Formula & Symmetry & Case & Method & Result \\
\hline
silicon monotelluride & No. 36 & +1.5% uniaxial strain along [001], other dimensions held & TASK & calculated minimum direct band gap 1.335 eV \\
ordered LuSe$_{0.8}$S$_{0.2}$ & No. 139 & - & SOGGA11 & volume per atom 22.0 Å^3/atom \\
C$_6$H$_4$ClNO & No. 4 & - & r2SCAN+D3(BJ) & volume per atom 11.5 Å^3/atom \\
Zn$_3$Be$_2$MgTe$_6$ & No. 156 & - & DFT (PBEsol) & volume per atom 26.8 Å^3/atom \\